Relaxed structures from a DFT study of these cases:
- an N dangling bond (backed by two Si) with added F near the interface of Si3N4 on the polar faces of Al0.25Ga0.75N
- an N dangling bond (backed by two Si) near the interface of Si3N4 on the polar faces of Al0.25Ga0.75N

They can include metastable forms and reference structures, such as a clean host or a free molecule. Learned potentials proposed many of the starting structures, and made any amorphous part.

A periodic cell (Al20FGa55H20N146Si50), relaxed in r2SCAN:
292
Lattice="11.4786 0 0 -0.4415 11.4701 0 -0.3003 -0.2072 23.7841" pbc="T T T"
H 7.272 10.324 0.018
N 10.2 1.202 0.476
N 0.046 6.632 0.542
N 9.178 4.409 0.683
N 6.993 1.982 0.784
N 3.835 2.716 0.836
N 0.753 3.523 0.841
N 6.092 5.028 0.769
N 2.127 8.9 0.836
N 10.564 9.682 0.817
N 4.307 11.081 0.776
N 1.637 0.418 0.945
N 3.104 5.807 0.946
N 8.306 7.372 0.918
N 5.246 8.043 0.907
N 7.47 10.425 1.004
Ga 8.745 2.499 1.241
Ga 10.142 7.858 1.328
Al 9.251 10.97 1.31
Ga 6.538 0.28 1.422
Ga 3.362 0.895 1.434
Al 0.407 1.68 1.354
Ga 5.691 3.19 1.397
Ga 10.955 4.874 1.4
Ga 7.838 5.573 1.444
Al 4.766 6.271 1.448
Ga 1.794 7.05 1.372
Al 0.841 10.189 1.408
Ga 2.581 4.098 1.455
Ga 6.989 8.634 1.538
Ga 3.904 9.332 1.491
N 9.229 10.939 3.229
N 0.359 1.756 3.27
N 8.792 2.516 3.252
N 10.966 4.847 3.312
N 10.104 7.843 3.289
N 0.862 10.077 3.32
N 6.528 0.207 3.369
N 3.492 0.955 3.381
N 5.663 3.322 3.356
N 2.577 4.057 3.403
N 7.827 5.548 3.367
N 4.826 6.33 3.37
N 1.737 7.114 3.37
N 6.949 8.615 3.447
N 3.898 9.321 3.417
Ga 1.685 0.446 3.916
Ga 10.099 1.243 3.939
Ga 6.999 2.015 3.928
Ga 9.204 4.287 3.949
Al 3.043 5.83 3.921
Ga 10.548 9.651 3.926
Ga 3.903 2.755 3.984
Ga 0.806 3.519 3.964
Al 6.089 5.058 3.971
Ga -0.031 6.61 3.989
Ga 8.334 7.344 3.973
Al 5.217 8.08 4.01
Al 2.138 8.857 3.993
Ga 7.457 10.436 3.965
Ga 4.345 11.144 4.03
N 2.999 5.845 5.847
N 1.693 0.461 5.89
N 10.097 1.228 5.893
N 6.988 1.958 5.9
N 3.895 2.751 5.927
N 0.775 3.545 5.92
N 9.253 4.301 5.901
N 6.107 5.044 5.857
N -0.03 6.559 5.941
N 8.336 7.361 5.91
N 5.192 8.131 5.889
N 2.164 8.854 5.895
N 10.536 9.653 5.879
N 7.423 10.457 5.918
N 4.369 11.13 5.982
Al 6.548 0.213 6.527
Ga 8.762 2.5 6.511
Ga 5.669 3.259 6.528
Ga 2.57 4.053 6.52
Al 10.983 4.803 6.521
Ga 7.874 5.558 6.495
Ga 4.774 6.322 6.513
Al 1.722 7.097 6.489
Ga 10.114 7.875 6.528
Ga 6.977 8.645 6.5
Al 3.893 9.367 6.521
Ga 0.832 10.146 6.548
Ga 9.212 10.917 6.541
Ga 3.453 0.964 6.56
Ga 0.385 1.738 6.557
N 6.536 0.214 8.431
N 10.992 4.791 8.42
N 7.827 5.554 8.433
N 1.726 7.098 8.38
N 6.944 8.627 8.444
N 3.921 9.329 8.411
N 3.42 1.002 8.524
N 0.416 1.701 8.53
N 8.756 2.502 8.454
N 5.629 3.283 8.486
N 2.612 4.008 8.482
N 4.827 6.318 8.472
N 10.108 7.913 8.47
N 0.846 10.192 8.522
N 9.212 10.916 8.495
Ga 9.199 4.31 9.027
Al 6.103 5.032 9.042
Ga -0.038 6.606 9.024
Ga 8.315 7.364 9.008
Al 5.222 8.092 9.028
Ga 10.086 1.237 9.111
Ga 6.977 1.997 9.086
Al 3.898 2.756 9.1
Ga 0.844 3.517 9.129
Ga 3.021 5.816 9.088
Ga 2.154 8.859 9.112
Ga 7.427 10.409 9.082
Ga 4.308 11.135 9.062
Al 1.717 0.454 9.169
Ga 10.559 9.693 9.19
N 6.119 4.999 10.933
N -0.016 6.645 10.949
N 8.344 7.387 10.915
N 5.211 8.09 10.915
N 3.901 2.764 10.999
N 9.193 4.31 10.956
N 2.965 5.845 11.036
N 7.43 10.412 11.045
N 4.259 11.05 11.002
N 1.683 0.456 11.095
N 10.064 1.3 11.059
N 7.031 1.978 11.055
N 0.822 3.497 11.133
N 2.178 8.809 11.08
N 10.557 9.754 11.212
Ga 10.973 4.868 11.509
Ga 6.461 0.165 11.587
Al 8.769 2.574 11.577
Ga 5.666 3.228 11.629
Ga 7.846 5.628 11.556
Ga 4.783 6.276 11.556
Ga 10.096 7.9 11.606
Ga 6.984 8.598 11.565
Al 3.928 9.27 11.607
Ga 3.474 0.969 11.71
Al 0.35 1.71 11.653
Al 1.672 7.075 11.677
Ga 2.611 4.06 11.782
Ga 9.13 11.025 11.756
Ga 0.942 10.119 11.873
H 0.221 1.523 13.233
H 3.716 1.123 13.287
N 6.09 -0.002 13.418
N 8.886 2.948 13.393
N 10.807 5.199 13.455
N 8.062 5.768 13.46
N 5.018 6.116 13.452
N 1.398 7.157 13.547
N 9.991 7.805 13.499
N 6.982 8.287 13.453
N 4.055 8.7 13.557
N 5.586 3.138 13.722
N 2.977 4.281 13.652
N 9.024 -0.003 13.805
N 1.563 9.839 13.82
H 6.564 3.377 13.929
H 0.004 4.528 13.857
Si 9.161 4.58 13.854
H 4.261 9.635 13.949
Si 8.392 7.404 14.011
Si 5.488 7.627 14.046
Si -0.204 6.851 14.128
Si 4.579 4.66 14.21
H 0.475 2.656 14.282
Si 2.381 8.353 14.321
Si 5.604 1.334 14.449
H 9.325 10.97 14.356
Si 6.954 11.168 14.481
Si 8.83 1.713 14.566
N 0.589 3.404 14.981
N 7.257 1.362 15.145
Si 2.208 3.912 15.118
Si 0.883 10.619 15.111
N 1.513 0.821 15.385
N 9.383 4.548 15.544
N 10.653 10.671 15.531
N 3.384 2.738 15.707
N 8.463 7.844 15.715
N 4.655 0.461 15.77
N 10.084 1.888 15.777
N 5.683 7.658 15.756
N 6.589 10.17 15.791
N 4.722 4.834 15.944
N -0.346 6.812 15.876
Si 10.693 3.485 16.02
N 2.804 8.056 16.009
Si -0.119 0.825 16.15
Si 3.02 1.181 16.146
F 8.193 3.942 16.169
N 1.969 5.261 16.247
Si 7.039 8.58 16.299
Si 9.803 7.549 16.748
N 1.268 10.026 16.748
Si 4.554 3.343 16.84
Si 4.369 7.935 16.753
Si 5.271 10.863 16.782
H 6.436 2.061 16.93
Si 0.522 5.767 17.015
Si 3.461 5.395 17.057
Si -0.386 10.198 17.148
Si 2.5 9.174 17.45
N 4.24 9.582 17.389
N -0.358 4.192 17.485
N 5.707 2.362 17.584
H 6.823 6.042 17.693
N 2.591 1.356 17.793
N 10.287 8.909 17.787
N -0.158 0.318 17.863
N 6.858 0.118 18.035
N 9.423 6.423 17.961
N 4.063 6.704 17.955
N 7.083 8.765 18.011
N 3.506 4.004 18.055
H 2.022 0.625 18.192
H 8.759 2.148 18.496
N 0.62 6.752 18.454
Si 7.946 5.977 18.639
Si 7.375 10.356 18.739
Si 2.678 2.735 18.797
Si 10.074 3.888 18.912
Si 5.925 1.277 19.016
N 9.649 2.208 18.988
N 8.37 4.425 19.217
Si 10.579 6.515 19.238
N 2.116 8.853 19.191
Si 10.358 0.684 19.286
N 8.98 10.668 19.367
Si 10.114 9.292 19.492
Si 6.51 8.118 19.575
Si 4.283 6.277 19.68
N 4.986 -0.063 19.816
N 1.309 3.029 19.832
Si 1.619 7.272 19.803
N 10.943 4.979 19.939
N 3.821 2.303 19.98
N 5.433 4.904 20.024
N 2.576 5.862 20.138
N 7.511 6.857 20.097
N 4.901 7.921 20.131
N 6.408 2.477 20.238
N 9.914 7.774 20.186
N 6.644 9.749 20.177
Si 7.12 4.047 20.302
N 2.147 0.322 20.368
N -0.021 9.892 20.443
Si 1.722 10.067 20.434
Si 1.135 4.655 20.476
Si 4.902 3.371 20.615
Si 3.781 0.743 20.653
Si 4.788 9.734 20.66
Si 1.132 1.598 20.913
N 10.991 0.936 21.003
H -0.385 10.701 20.963
Si 8.7 7.371 21.323
N 0.717 7.372 21.425
H 0.171 8.233 21.379
N 3.142 9.878 21.532
Si 7.266 10.09 21.775
N 8.372 0.28 22.017
N 7.351 4.323 22.043
N 0.783 4.83 22.191
N 9.554 6.029 22.22
N 8.208 8.741 22.183
H 7.566 0.826 22.346
N 4.076 0.943 22.333
N 4.511 3.648 22.271
N 5.535 10.147 22.266
Si 9.81 1.257 22.375
N 1.67 2.295 22.401
N 10.112 3.037 22.382
H 5.472 6.143 22.398
Si -0.156 6.243 22.504
Si 8.962 4.407 22.691
Si 5.767 4.753 22.799
Si 4.053 10.828 22.81
Si 3.426 2.414 22.899
Si 0.374 3.351 22.9
H 1.902 8.671 23.598
H 10.208 9.45 23.577
H 7.949 7.326 23.691
H 4.976 7.895 23.67

A periodic cell (Al20FGa55H20N146Si50, charge -1, net moment 1 μB), relaxed in r2SCAN:
292
Lattice="11.4786 0 0 -0.4415 11.4701 0 -0.3003 -0.2072 23.7841" pbc="T T T"
H 7.275 10.321 0.013
N 10.202 1.207 0.477
N 0.047 6.635 0.542
N 9.181 4.412 0.677
N 6.997 1.984 0.778
N 3.841 2.721 0.831
N 0.756 3.527 0.842
N 6.098 5.03 0.76
N 2.129 8.901 0.83
N 10.566 9.684 0.811
N 4.309 11.083 0.771
N 1.64 0.421 0.939
N 3.107 5.807 0.943
N 8.308 7.373 0.913
N 5.248 8.044 0.9
N 7.472 10.426 0.998
Ga 8.748 2.502 1.238
Ga 10.145 7.86 1.325
Al 9.253 10.973 1.305
Ga 6.54 0.281 1.417
Ga 3.364 0.898 1.428
Al 0.409 1.683 1.351
Ga 5.696 3.193 1.391
Ga 10.956 4.876 1.398
Ga 7.841 5.574 1.44
Al 4.771 6.269 1.441
Ga 1.796 7.051 1.369
Al 0.843 10.191 1.403
Ga 2.584 4.099 1.454
Ga 6.992 8.635 1.532
Ga 3.905 9.333 1.483
N 8.793 2.515 3.246
N 9.23 10.938 3.222
N 0.36 1.755 3.266
N 5.666 3.321 3.35
N 10.967 4.844 3.31
N 10.106 7.841 3.285
N 0.863 10.076 3.313
N 6.53 0.207 3.363
N 3.492 0.955 3.375
N 2.578 4.055 3.401
N 7.828 5.544 3.361
N 4.829 6.326 3.363
N 1.738 7.111 3.365
N 6.95 8.612 3.44
N 3.898 9.319 3.408
Ga 1.685 0.446 3.915
Ga 10.099 1.242 3.938
Ga 7.001 2.014 3.927
Al 3.046 5.827 3.919
Ga 10.549 9.649 3.923
Ga 3.907 2.753 3.984
Ga 0.806 3.516 3.968
Ga 9.204 4.284 3.952
Al 6.092 5.055 3.971
Ga -0.03 6.607 3.989
Ga 8.334 7.339 3.97
Al 5.218 8.076 4.003
Al 2.138 8.855 3.987
Ga 7.458 10.434 3.962
Ga 4.345 11.143 4.025
N 3 5.839 5.842
N 1.689 0.459 5.885
N 10.095 1.225 5.886
N 6.99 1.956 5.894
N 3.898 2.747 5.924
N 0.773 3.538 5.922
N 9.253 4.292 5.899
N 6.11 5.037 5.855
N -0.03 6.551 5.937
N 8.336 7.349 5.902
N 5.189 8.123 5.878
N 2.163 8.848 5.886
N 10.536 9.649 5.871
N 7.423 10.452 5.911
N 4.367 11.125 5.973
Al 6.546 0.212 6.524
Ga 8.763 2.492 6.522
Ga 5.673 3.252 6.537
Ga 2.57 4.047 6.521
Al 10.979 4.795 6.53
Ga 7.878 5.548 6.506
Ga 4.776 6.314 6.515
Al 1.723 7.091 6.487
Ga 10.112 7.87 6.524
Ga 6.976 8.634 6.491
Al 3.893 9.36 6.515
Ga 0.832 10.142 6.546
Ga 9.213 10.916 6.544
Ga 3.45 0.96 6.559
Ga 0.377 1.73 6.568
N 6.529 0.217 8.417
N 10.983 4.78 8.425
N 7.832 5.536 8.441
N 1.729 7.091 8.372
N 6.941 8.607 8.422
N 3.922 9.32 8.4
N 3.413 0.996 8.516
N 0.402 1.688 8.536
N 8.756 2.49 8.459
N 5.632 3.273 8.491
N 2.61 4 8.477
N 4.828 6.304 8.468
N 10.105 7.904 8.456
N 0.847 10.186 8.511
N 9.211 10.914 8.486
Ga -0.039 6.601 9.017
Ga 8.315 7.353 9.011
Al 5.221 8.081 9.025
Ga 6.987 1.988 9.113
Al 3.897 2.748 9.1
Ga 0.841 3.504 9.132
Ga 9.194 4.284 9.068
Al 6.107 5.021 9.055
Ga 3.021 5.808 9.089
Ga 2.154 8.855 9.112
Ga 7.419 10.395 9.057
Ga 4.306 11.128 9.053
Al 1.709 0.446 9.171
Ga 10.068 1.226 9.164
Ga 10.556 9.686 9.187
N 6.124 4.986 10.943
N -0.009 6.64 10.932
N 8.344 7.374 10.912
N 5.202 8.074 10.907
N 3.896 2.752 10.994
N 9.193 4.272 10.999
N 2.964 5.833 11.032
N 7.404 10.385 10.975
N 4.248 11.042 10.982
N 1.676 0.448 11.095
N 10.041 1.277 11.111
N 7.037 1.967 11.081
N 0.822 3.481 11.12
N 2.181 8.807 11.075
N 10.565 9.732 11.172
Ga 10.982 4.861 11.496
Ga 6.467 0.137 11.57
Ga 5.662 3.21 11.637
Ga 7.855 5.617 11.584
Ga 4.784 6.263 11.56
Ga 10.101 7.894 11.596
Ga 6.978 8.595 11.561
Al 3.931 9.264 11.604
Ga 3.472 0.955 11.697
Al 0.334 1.696 11.666
Al 8.761 2.547 11.725
Al 1.677 7.072 11.672
Ga 2.605 4.047 11.778
Ga 9.097 10.946 11.801
Ga 0.926 10.109 11.866
H 0.25 1.562 13.246
H 3.75 1.103 13.28
N 6.092 -0.079 13.384
N 10.862 5.235 13.406
N 6.955 8.265 13.438
N 8.773 3.049 13.539
N 8.094 5.828 13.469
N 5.011 6.095 13.454
N 1.418 7.185 13.54
N 10.013 7.835 13.494
N 2.975 4.27 13.643
N 4.05 8.698 13.554
N 8.545 10.969 13.623
N 5.564 3.101 13.709
H 0.03 4.559 13.847
N 1.539 9.868 13.829
H 6.546 3.344 13.887
Si 9.21 4.678 13.909
H 4.297 9.632 13.928
Si 8.401 7.457 14.002
Si 5.484 7.607 14.044
Si -0.183 6.876 14.11
Si 4.581 4.631 14.203
H 0.465 2.665 14.284
Si 2.381 8.389 14.319
H 9.296 10.715 14.274
Si 5.569 1.232 14.405
Si 7.042 11.11 14.388
N 0.599 3.41 14.983
N 7.212 1.223 15.117
Si 8.483 2.296 15.071
Si 2.207 3.915 15.111
Si 0.843 10.659 15.113
N 1.456 0.859 15.392
N 9.554 4.728 15.56
N 10.62 10.703 15.557
N 4.607 0.429 15.743
N 3.366 2.735 15.709
N 8.474 7.878 15.709
N 5.679 7.646 15.758
N 6.583 10.163 15.758
N 10.014 2.002 15.889
N 4.728 4.815 15.94
N -0.326 6.84 15.873
F 7.783 3.417 16.041
Si 10.723 3.578 16.036
N 2.797 8.088 16.01
Si -0.21 0.871 16.141
Si 2.98 1.183 16.142
N 1.986 5.286 16.231
Si 7.034 8.595 16.282
Si 9.81 7.577 16.741
Si 4.366 7.948 16.749
Si 5.281 10.861 16.735
Si 4.535 3.329 16.833
N 1.266 10.068 16.752
H 6.37 2.016 16.928
Si 3.475 5.394 17.045
Si 0.551 5.798 17.021
Si -0.388 10.242 17.159
Si 2.504 9.208 17.437
N 4.25 9.591 17.392
N -0.288 4.232 17.519
N 5.649 2.314 17.583
H 6.843 6.053 17.673
N 2.577 1.36 17.799
N 10.302 8.935 17.792
N -0.178 0.355 17.871
N 4.067 6.707 17.947
N 6.863 0.119 18.022
N 9.442 6.461 17.967
N 7.089 8.769 18.003
N 3.5 4.009 18.054
H 1.97 0.65 18.179
N 0.638 6.786 18.459
H 8.765 2.195 18.551
Si 7.964 5.996 18.622
Si 7.378 10.36 18.726
Si 2.669 2.744 18.795
Si 10.105 3.917 18.913
Si 5.926 1.263 19.004
N 9.66 2.242 19.032
N 8.384 4.442 19.199
Si 10.595 6.546 19.237
N 2.129 8.877 19.19
Si 10.354 0.704 19.295
N 8.978 10.683 19.379
Si 10.12 9.312 19.493
Si 6.515 8.126 19.563
Si 4.289 6.286 19.668
N 4.987 -0.057 19.819
N 1.304 3.043 19.842
Si 1.635 7.295 19.803
N 3.808 2.319 19.99
N 5.441 4.912 20.014
N 10.953 5.015 19.954
N 2.584 5.878 20.144
N 7.519 6.867 20.088
N 4.907 7.927 20.127
N 6.41 2.486 20.214
N 9.923 7.796 20.195
N 6.645 9.758 20.17
Si 7.13 4.054 20.279
N 2.151 0.334 20.377
N -0.014 9.907 20.446
Si 1.728 10.08 20.432
Si 1.143 4.674 20.479
Si 4.909 3.379 20.601
Si 3.784 0.758 20.651
Si 4.791 9.74 20.653
Si 1.136 1.609 20.918
N 10.998 0.941 21.016
H -0.376 10.714 20.969
Si 8.701 7.383 21.317
N 0.727 7.388 21.432
H 0.18 8.249 21.386
N 3.146 9.882 21.535
Si 7.268 10.098 21.766
N 8.376 0.289 22.02
N 7.361 4.324 22.028
N 0.792 4.843 22.197
N 9.555 6.04 22.222
N 8.204 8.748 22.183
N 4.084 0.95 22.332
N 4.524 3.653 22.263
N 5.54 10.153 22.262
H 7.572 0.83 22.363
Si 9.816 1.265 22.375
N 1.678 2.306 22.406
N 10.121 3.047 22.384
H 5.49 6.149 22.391
Si -0.152 6.254 22.5
Si 8.969 4.414 22.684
Si 5.78 4.756 22.787
Si 4.057 10.832 22.804
Si 3.435 2.423 22.892
Si 0.381 3.362 22.901
H 1.902 8.67 23.592
H 10.208 9.451 23.571
H 7.953 7.327 23.685
H 4.979 7.895 23.663

A periodic cell (Al20FGa55H20N146Si50, net moment 2 μB), relaxed in r2SCAN:
292
Lattice="11.4786 0 0 -0.4415 11.4701 0 -0.3003 -0.2072 23.7841" pbc="T T T"
H 7.252 10.324 0.018
N 10.186 1.203 0.472
N 0.029 6.631 0.526
N 9.167 4.413 0.69
N 6.976 1.985 0.784
N 3.816 2.712 0.841
N 0.736 3.529 0.824
N 6.058 5.029 0.797
N 2.114 8.902 0.831
N 10.55 9.682 0.812
N 4.291 11.083 0.775
N 1.624 0.419 0.938
N 3.083 5.808 0.929
N 8.289 7.367 0.91
N 5.229 8.045 0.908
N 7.455 10.425 1.002
Ga 8.729 2.498 1.24
Al 0.394 1.682 1.347
Ga 10.125 7.861 1.323
Al 9.238 10.971 1.305
Ga 6.525 0.281 1.42
Ga 3.346 0.892 1.438
Ga 5.672 3.186 1.406
Ga 10.941 4.874 1.399
Ga 7.816 5.571 1.445
Ga 1.777 7.054 1.366
Al 0.827 10.191 1.403
Ga 2.565 4.1 1.451
Al 4.741 6.276 1.456
Ga 6.974 8.634 1.535
Ga 3.89 9.335 1.49
N 8.781 2.518 3.248
N 9.219 10.94 3.222
N 0.35 1.759 3.262
N 10.957 4.849 3.308
N 10.093 7.844 3.281
N 0.852 10.078 3.314
N 6.518 0.208 3.366
N 3.481 0.956 3.381
N 5.651 3.321 3.36
N 2.566 4.061 3.397
N 7.814 5.55 3.366
N 4.809 6.333 3.371
N 1.726 7.116 3.362
N 6.939 8.615 3.443
N 3.887 9.324 3.414
Ga 1.674 0.447 3.914
Ga 10.09 1.244 3.934
Ga 6.99 2.015 3.928
Ga 9.193 4.289 3.946
Al 3.03 5.832 3.923
Ga 10.538 9.652 3.92
Ga 3.891 2.755 3.983
Ga 0.796 3.521 3.961
Al 6.076 5.06 3.969
Ga -0.041 6.613 3.985
Ga 8.323 7.346 3.969
Al 5.206 8.083 4.009
Al 2.128 8.86 3.989
Ga 7.448 10.437 3.961
Ga 4.336 11.146 4.029
N 2.993 5.847 5.844
N 1.688 0.462 5.885
N 10.093 1.23 5.885
N 6.984 1.96 5.896
N 3.889 2.753 5.923
N 0.771 3.547 5.914
N 9.249 4.304 5.895
N 6.101 5.047 5.853
N -0.034 6.563 5.934
N 8.331 7.364 5.904
N 5.186 8.135 5.886
N 2.16 8.856 5.889
N 10.531 9.656 5.87
N 7.419 10.459 5.912
N 4.365 11.132 5.979
Al 6.544 0.215 6.525
Ga 8.758 2.501 6.504
Ga 5.665 3.261 6.524
Ga 2.566 4.055 6.517
Al 10.98 4.806 6.515
Ga 7.869 5.561 6.489
Ga 4.769 6.325 6.511
Al 1.718 7.1 6.485
Ga 10.109 7.879 6.521
Ga 6.972 8.648 6.497
Al 3.889 9.37 6.52
Ga 0.827 10.147 6.543
Ga 9.207 10.919 6.537
Ga 3.449 0.966 6.557
Ga 0.381 1.74 6.551
N 6.537 0.217 8.426
N 8.758 2.504 8.444
N 10.996 4.795 8.41
N 7.827 5.559 8.425
N 1.731 7.102 8.372
N 6.945 8.632 8.439
N 3.923 9.334 8.409
N 3.422 1.003 8.518
N 0.418 1.702 8.519
N 5.631 3.286 8.478
N 2.616 4.011 8.475
N 4.828 6.322 8.467
N 10.108 7.918 8.459
N 0.846 10.193 8.514
N 9.213 10.918 8.488
Ga 9.201 4.314 9.014
Al 6.104 5.035 9.036
Ga -0.035 6.614 9.011
Ga 8.318 7.369 9.002
Al 5.224 8.096 9.025
Ga 10.088 1.239 9.103
Ga 6.979 2 9.079
Al 3.901 2.758 9.095
Ga 0.85 3.517 9.12
Ga 3.024 5.82 9.085
Ga 2.156 8.863 9.109
Ga 7.428 10.413 9.081
Ga 4.311 11.138 9.063
Al 1.719 0.455 9.161
Ga 10.56 9.696 9.188
N 9.204 4.316 10.937
N 6.124 5.003 10.925
N -0.004 6.659 10.93
N 8.352 7.395 10.907
N 5.219 8.094 10.912
N 10.07 1.303 11.048
N 7.039 1.983 11.045
N 3.91 2.764 10.991
N 2.974 5.849 11.031
N 7.435 10.418 11.042
N 4.27 11.055 11.004
N 1.688 0.454 11.079
N 0.836 3.495 11.118
N 2.187 8.815 11.076
N 10.562 9.756 11.208
Ga 10.991 4.875 11.475
Ga 7.856 5.631 11.542
Ga 6.469 0.174 11.591
Al 0.359 1.708 11.642
Al 8.778 2.582 11.561
Ga 5.674 3.23 11.62
Ga 4.792 6.28 11.554
Ga 10.105 7.901 11.605
Ga 6.993 8.602 11.563
Al 3.936 9.275 11.603
Ga 3.474 0.971 11.709
Al 1.681 7.079 11.671
Ga 2.626 4.062 11.775
Ga 9.137 11.03 11.752
Ga 0.949 10.123 11.867
H 0.234 1.498 13.217
H 3.675 1.115 13.279
N 6.115 0.032 13.427
N 8.899 2.955 13.373
N 10.853 5.214 13.394
N 8.079 5.769 13.436
N 5.039 6.128 13.449
N 1.418 7.162 13.543
N 10.006 7.804 13.502
N 6.998 8.294 13.452
N 3.018 4.285 13.639
N 4.07 8.711 13.554
N 5.617 3.147 13.719
N 9.043 -0.002 13.794
H 0.032 4.532 13.815
Si 9.192 4.587 13.834
N 1.574 9.842 13.817
H 6.6 3.388 13.901
H 4.273 9.647 13.947
Si 8.404 7.398 14.004
Si 5.503 7.639 14.042
Si -0.184 6.843 14.119
Si 4.611 4.668 14.205
H 0.53 2.643 14.256
Si 2.395 8.359 14.315
H 9.344 10.975 14.348
Si 5.653 1.363 14.47
Si 8.874 1.721 14.547
Si 6.979 11.187 14.488
N 0.634 3.404 14.939
Si 2.237 3.914 15.097
Si 0.892 10.615 15.111
N 7.303 1.389 15.156
N 1.534 0.813 15.386
N 9.542 4.653 15.46
N 10.662 10.668 15.531
N 10.143 1.894 15.719
N 3.415 2.741 15.698
N 8.469 7.844 15.711
N 4.687 0.476 15.774
N 5.693 7.672 15.755
N 6.609 10.186 15.797
N 4.751 4.839 15.942
N -0.322 6.808 15.884
Si 10.706 3.518 15.962
N 2.818 8.062 16.006
Si -0.098 0.826 16.149
Si 3.043 1.185 16.133
N 1.999 5.271 16.224
Si 7.05 8.591 16.296
Si 9.798 7.513 16.739
N 1.269 10.015 16.747
Si 4.575 3.349 16.839
Si 4.38 7.943 16.754
Si 5.285 10.877 16.789
H 6.488 2.113 16.982
Si 3.481 5.398 17.045
Si 0.533 5.708 16.998
Si -0.387 10.182 17.143
F 8.727 3.576 17.294
Si 2.507 9.173 17.441
N 4.245 9.591 17.393
N -0.284 4.17 17.457
N 5.722 2.381 17.605
N 2.605 1.351 17.78
H 6.79 5.981 17.751
N 10.31 8.871 17.791
N -0.16 0.301 17.866
N 6.86 0.132 18.05
N 3.516 4.009 18.048
N 9.374 6.391 17.96
N 4.071 6.706 17.956
N 7.08 8.774 18.012
H 2.011 0.63 18.162
H 8.812 1.916 18.376
N 0.591 6.664 18.495
Si 9.802 3.813 18.617
Si 7.903 5.983 18.712
Si 7.377 10.365 18.745
Si 2.693 2.73 18.777
Si 5.921 1.298 19.036
N 9.572 2.125 19.025
Si 10.515 6.514 19.226
N 2.084 8.829 19.18
Si 10.362 0.666 19.306
N 8.987 10.644 19.372
N 8.391 4.537 19.468
Si 10.114 9.282 19.488
Si 6.481 8.15 19.571
Si 4.279 6.287 19.684
N 4.984 -0.064 19.823
N 1.346 3.021 19.834
N 10.933 4.922 19.82
Si 1.602 7.26 19.823
N 3.844 2.29 19.952
N 5.41 4.921 20.063
N 2.57 5.856 20.141
N 7.47 6.91 20.127
N 4.875 7.943 20.125
N 9.896 7.766 20.19
N 6.634 9.767 20.182
N 6.397 2.494 20.276
N 2.141 0.318 20.355
Si 7.091 4.063 20.392
Si 1.162 4.633 20.448
Si 1.713 10.063 20.428
N -0.027 9.877 20.453
Si 3.773 0.742 20.648
Si 4.879 3.379 20.627
Si 4.777 9.746 20.662
Si 1.128 1.592 20.908
N 10.995 0.924 21.021
H -0.393 10.68 20.982
Si 8.673 7.388 21.33
N 0.704 7.367 21.428
H 0.172 8.239 21.385
N 3.127 9.876 21.528
Si 7.254 10.098 21.781
N 8.358 0.284 22.011
N 7.298 4.337 22.119
N 0.722 4.815 22.133
N 9.547 6.01 22.179
N 8.208 8.759 22.198
H 7.548 0.847 22.296
N 4.054 0.944 22.331
N 4.467 3.653 22.28
N 5.521 10.149 22.271
Si 9.795 1.255 22.371
N 1.65 2.294 22.401
N 10.079 3.036 22.374
H 5.409 6.149 22.432
Si -0.175 6.243 22.496
Si 8.931 4.402 22.701
Si 5.713 4.761 22.833
Si 4.036 10.83 22.81
Si 3.401 2.409 22.906
Si 0.343 3.341 22.884
H 1.892 8.675 23.594
H 10.192 9.452 23.572
H 7.925 7.326 23.684
H 4.956 7.892 23.671
